The (11-20) face of Ti2Co3Al2 (space group R3m) (6.9 Å thick) was studied in r2SCAN (remark: doubtful: the cells may differ in a second way, such as a distortion that only some of them made, so their differences needn't come from the stated change), where its mean density of states in a window of roughly ±0.2 eV centred on E_F equals 0.659 states/eV per atom. Within r2SCAN, a neutral Y-on-Al antisite (site 2 of 2) in Y5ScAl4 (space group P4/mmm) (40-atom cell) is found to have a mean density of states in a window of roughly ±0.4 eV centred on E_F of 0.704 states/eV per atom. A neutral vacant gold site (VAu) (10-fold site) in Au8CuSn2 (space group Immm) (pure-element reservoirs, 33-atom supercell) was studied in r2SCAN, where its formation energy equals 0.63 eV. Within HSE06, substitutional phosphorus on the oxygen site (PO) (2-fold site) in Rb3NaW2O8 (space group P-3m1) (1 in every 16 substituted) (remark: doubtful: it includes the strain energy of another functional's geometry) is found to have a substitution energy of 5.15 eV. A neutral vacant platinum site (VPt) (site 1 of 2) in CaPtP (space group Pmc21) (24-site supercell) was studied in r2SCAN, where its mean outward NN displacement Δr around the defect equals -0.003 Å and its largest displacement magnitude among host-lattice atoms equals 0.243 Å. Within HSE06, substitutional gold on the copper site (AuCu) in CaY2Cu (space group P4/mmm) (1 in every 8 substituted) is found to have a substitution energy of -1.37 eV. The (100) face of ScZrTe (space group P4/nmm) (12.2 Å thick) was studied in mBEEF, where its mean density of states in a window of roughly ±0.2 eV centred on E_F equals 0.763 states/eV per atom. Within HSE06, a neutral H interstitial in Ti6RuCu5 (space group Cm) (36-atom cell, from the pure elements) (remark: doubtful: it includes the strain energy of another functional's geometry) is found to have a formation energy of -0.86 eV.